{"formula": "GaAl₂InAs₂Sb₂", "sg": "Pm", "case": "(010)-plane biaxial strain: -1.5%", "xc": "HSE06", "theoretical band gap [eV]": 0.8}
{"formula": "InAl2N3", "sg": "I-4m2", "xc": "HLE17", "theoretical band gap [eV]": 2.2}